Simulation summary

Q: What does r2SCAN+rVV10 give for orthorhombic AuSbSe [Pmn2_1, No. 31]?
A: The mean atoms-in-molecules (AIM) charge on Au is -0.30 e, the mean atoms-in-molecules (AIM) charge on Sb is 0.74 e and the mean atoms-in-molecules (AIM) charge on Se is -0.44 e.

Q: What does r2SCAN+rVV10 give for monoclinic C6H18Cl4P2Re [P2_1/c, No. 14]?
A: The mean atoms-in-molecules (AIM) charge on Re is 1.57 e, the mean atoms-in-molecules (AIM) charge on C is -0.70 e, the mean atoms-in-molecules (AIM) charge on P is 1.84 e, the mean atoms-in-molecules (AIM) charge on H is 0.07 e and the mean atoms-in-molecules (AIM) charge on Cl is -0.56 e.

Task: estimate the DFT (r2SCAN) result for rhombohedral Mg2Ta2Ir3 [R-3m, No. 166].
Answer: mean atoms-in-molecules (AIM) charge on Mg 1.56 e, mean atoms-in-molecules (AIM) charge on Ta 1.53 e and mean atoms-in-molecules (AIM) charge on Ir -2.06 e

Q: What does r2SCAN+U give for Ba4ZnPu3O12 [P-1]?
A: The mean atoms-in-molecules (AIM) charge on Ba is 1.59 e, the mean atoms-in-molecules (AIM) charge on Zn is 1.35 e, the mean atoms-in-molecules (AIM) charge on Pu is 2.48 e and the mean atoms-in-molecules (AIM) charge on O is -1.26 e.

Q: What does DFT (r2SCAN) give for monoclinic AuGaS2 [Cc, No. 9]?
A: The mean atoms-in-molecules (AIM) charge on Au is 0.15 e, the mean atoms-in-molecules (AIM) charge on Ga is 1.31 e and the mean atoms-in-molecules (AIM) charge on S is -0.73 e.

Q: What does DFT (r2SCAN) give for Y4InGaO [Cmcm]?
A: The mean atoms-in-molecules (AIM) charge on Y is 1.56 e, the mean atoms-in-molecules (AIM) charge on In is -2.34 e, the mean atoms-in-molecules (AIM) charge on Ga is -2.34 e and the mean atoms-in-molecules (AIM) charge on O is -1.55 e.

Q: What does DFT (r2SCAN) give for orthorhombic Zr2CuP [Amm2, No. 38]?
A: The mean atoms-in-molecules (AIM) charge on Zr is 1.39 e, the mean atoms-in-molecules (AIM) charge on Cu is -1.10 e and the mean atoms-in-molecules (AIM) charge on P is -1.68 e.

Q: What does DFT (r2SCAN) give for Y2RuPtAl4 [Amm2]?
A: The mean atoms-in-molecules (AIM) charge on Y is 1.67 e, the mean atoms-in-molecules (AIM) charge on Ru is -3.81 e, the mean atoms-in-molecules (AIM) charge on Pt is -3.90 e and the mean atoms-in-molecules (AIM) charge on Al is 1.10 e.

Task: estimate the DFT (r2SCAN) result for RhPd2Zn3Ga3 [P-62m].
Answer: mean atoms-in-molecules (AIM) charge on Rh -0.92 e, mean atoms-in-molecules (AIM) charge on Pd -0.72 e, mean atoms-in-molecules (AIM) charge on Zn 0.38 e and mean atoms-in-molecules (AIM) charge on Ga 0.40 e

Q: What does DFT (r2SCAN) give for monoclinic Na2MnSe3 [C2/m, No. 12]?
A: The mean atoms-in-molecules (AIM) charge on Na is 0.85 e, the mean atoms-in-molecules (AIM) charge on Mn is 1.20 e and the mean atoms-in-molecules (AIM) charge on Se is -0.96 e.

Q: What does DFT (r2SCAN) give for orthorhombic BaCu5P3 [Cmcm, No. 63]?
A: The mean atoms-in-molecules (AIM) charge on Ba is 1.30 e, the mean atoms-in-molecules (AIM) charge on Cu is 0.25 e and the mean atoms-in-molecules (AIM) charge on P is -0.84 e.

Task: estimate the DFT (r2SCAN) result for orthorhombic Ca2NiZn [Amm2, No. 38].
Answer: mean atoms-in-molecules (AIM) charge on Ca 1.29 e, mean atoms-in-molecules (AIM) charge on Ni -1.47 e and mean atoms-in-molecules (AIM) charge on Zn -1.11 e